Simulation summary

Calculations on CdInGaTe4 in I-4 with TASK yield a theoretical band gap of 1.86 eV. With r²SCAN, we obtain for Cu2ZnGeTe4 in I-4 a lowest optical phonon at the zone centre (negative if imaginary) of 56.78 cm⁻¹. Calculations on Ti6InSn in P-6m2 with r²SCAN yield a volume of 17.9 Å³ per atom. Calculations on lithium antimonide (Li3Sb) in Immm with PBEsol yield a bulk modulus of 34 GPa.